First-principles data

## orthorhombic MgCdZn₂O₄ (space group Pmm2), Al at the Zn position, 1 of 8 replaced
HSE06 results
remark: doubtful: it includes the strain energy of another functional's geometry
substitution energy: -2.93 eV

## monoclinic CaScAuSe₃ (space group P2₁/m), K at the Ca position, 1 of 4 replaced
vdW-DF-cx results
remark: doubtful: it includes the strain energy of another functional's geometry
substitution energy: 2.28 eV

## trigonal BaYP₂O₈ (space group P-3m1), Cl at the O position (1-fold site), 1 of 24 replaced
r2SCAN results
substitution energy: -0.88 eV

## tetragonal Cs₂Ag₂TiS₄ (space group P4₂/mcm), Sb at the Ti position, 1 of 4 replaced
BLYP results
remark: doubtful: it includes the strain energy of another functional's geometry
substitution energy: 5.21 eV

## rhombohedral AgAl₆ (space group R-3m), Pb at the Ag position, 1 of 4 replaced
r2SCAN results
substitution energy: 1.60 eV

## cubic NbIrCu₄ (space group F-43m), Ru at the Cu position, 1 of 16 replaced
r2SCAN results
substitution energy: 1.07 eV

## triclinic BaIr₈P₄ (space group P-1), S at the P position, 1 of 8 replaced
PBEsol results
substitution energy: 1.13 eV

## monoclinic YPdGe₂ (space group C2/m), Au at the Pd position, 1 of 8 replaced
r2SCAN results
remark: doubtful: the cells may differ in a second way, such as a distortion that only some of them made, so their differences needn't come from the stated change
substitution energy: 0.85 eV

## trigonal SrSn₂ (space group P-3m1), Ga at the Sn position, 1 of 18 replaced
vdW-DF3-opt1 results
remark: doubtful: it includes the strain energy of another functional's geometry
substitution energy: -0.06 eV

## tetragonal Rb₂HgGeSe₄ (space group I-4), Ra at the Rb position (8-fold site), 1 of 8 replaced
PET-MAD-S 1.6 (machine-learned potential) results
substitution energy: -1.51 eV

## trigonal Ti₁₀Sn₇ (space group P-31m), vanadium at the Ti position (14-fold site), 1 of 20 replaced
r²SCAN+SOC results
substitution energy: 0.70 eV

## ScNi2Al3 (space group P63/mmc), Cu substituting for Ni, 1 in 16
PBEsol results
substitution energy: 0.88 eV